First-principles data

Calculations on a Zn atom (bonded to 4 O; 3.54 Å from the defect) at an O vacancy (charge 0; the missing O was bonded to 1 In, 1 Ga and 1 Zn; nearest metals In at 1.5 Å, Zn at 1.7 Å, Ga at 2.7 Å, Zn at 2.9 Å and Zn at 3.5 Å) in amorphous InGaZnO4 of low density (4.75 g/cm³) with LAK on r2SCAN geometries (remark: such values missed their lab check; a learned potential made the glass; includes a lasting rearrangement of the glass) yield a quadrupole coupling C_Q of ⁶⁷Zn of -26.2 MHz. With HSE06 on r2SCAN geometries, we obtain for a Zn atom (bonded to 5 O at 2.00 to 2.16 Å) in amorphous In-Zn oxide (In:Zn = 1:3) (defect-free, quenched sample 2) (remark: such values missed their lab check; a learned potential made the glass) a quadrupole coupling C_Q of ⁶⁷Zn of 18.7 MHz.